Simulation summary

Nb2GaSb3 (P-4m2) | r2SCAN | magnitude of e²qQ/h at the Ga site: 39.7 MHz | max. NQR freq. (Ga): 19.9 MHz